First-principles data

substitutional Ni on the Co sublattice at the Σ5 (310)[001] symmetric tilt boundary in fluorite CoSi2, solute coverage 1.12 atoms/nm² by r2SCAN (remark: not checked against measurements; a lower structure may exist) => segregation energy from the same sort of site in bulk CoSi2 (negative if bound) (most stable site) -0.13 eV